Calculated properties

a-InGaZnO4 at a low density of 5.24 g/cm³, Zn atom (bonded to 4 O at 1.90 to 2.06 Å), defect-free quenched configuration #2 by LAK on r2SCAN geometries (remark: such values missed their lab check; a learned potential made the glass) => ⁶⁷Zn quadrupole coupling constant (C_Q) -20.2 MHz